Calculated properties

ordered Sc0.25In0.75N (space group No. 221) was studied in GW (G0W0 from PBE), where its calculated electronic band gap equals 0.43 eV.

Within GGA-PBEsol, MoWGe2Si2 (space group I41md) is found to have a calculated electronic band gap of 0.00 eV.

Within AM05, TaW (space group No. 65) is found to have a calculated electronic band gap of 0.00 eV.

The (11-20) surface plane of TaWN2 (space group No. 156) (6.1 Å film) was studied in GGA-PBEsol (remark: doubtful: the gap is so narrow that the bands may be crossed or inverted), where its calculated electronic band gap equals 0.04 eV.

Within GGA-PBEsol, the (11-20) surface plane of Pd2AuSn2 (space group No. 156) (6.7 Å film) is found to have a calculated electronic band gap of 0.00 eV.

Within HSE06@PBE, ordered In0.5Ga0.5AlO3 (space group No. 8) is found to have a calculated electronic band gap of 4.38 eV.

Within GGA-PBEsol, the (010) surface plane of MnCoP (space group No. 62) (6.8 Å film) is found to have a calculated electronic band gap of 0.00 eV.

Within vdW-DF2, the (11-20) surface plane of InAuNiSn (space group No. 156) (6.3 Å film) is found to have a calculated electronic band gap of 0.00 eV.